{"formula": "HfC2O6", "sg": "No. 205", "xc": "r2SCAN", "calculated electronic band gap [eV]": 4.60}